DFT results

| compound | space group | system | theory | result |
|---|---|---|---|---|
| AgCdGaTe2Se | Cc | +3% biaxial strain in the (100) plane | HSE06 | theoretical smallest direct gap 0.904 eV; energy relative to the unstrained cell 13.99 meV/atom; mean in-plane stress, positive in tension 2.398 GPa |
| LiAs3O8 | C2/m | -3% biaxial strain in the (001) plane | vdW-DF-C09 | theoretical smallest direct gap 1.737 eV |
| C2H6Cd | No. 14 | - | r2SCAN+rVV10 | theoretical smallest direct gap 4.134 eV |
| Ge9C | No. 82 | - | HSE06 | theoretical smallest direct gap 1.175 eV |
| C6H2B2Cl2S4 | P-1 | at 2 GPa | HSE06+D3 | theoretical smallest direct gap 3.753 eV |
| PbHfSiO5 | No. 15 | cell parameters taken from CaHfSiO5 | SCAN0 | theoretical smallest direct gap 5.637 eV |
| C3H6S | P21/c | at 3 GPa | mTASK | theoretical smallest direct gap 2.679 eV |
| LuZnPO | R-3m | +2.4% uniaxial strain along [0001] | HSE06 | theoretical smallest direct gap 1.639 eV; energy relative to the unstrained cell 4.904 meV/atom; uniaxial stress, positive in tension 4.005 GPa |
| ordered Mg0.25Cd0.75Se0.25Te0.75 | No. 38 | - | WC | theoretical smallest direct gap 0.715 eV |
| In2Al3PAs4 | Imm2 | +3% biaxial strain in the (001) plane, other dimensions held | evGW@r2SCAN | theoretical smallest direct gap 1.612 eV |
| Na4SO5 | No. 79 | - | HSE06 | theoretical smallest direct gap 3.829 eV |
| GaNbO4 | P2/c | - | B3LYP | theoretical smallest direct gap 5.078 eV |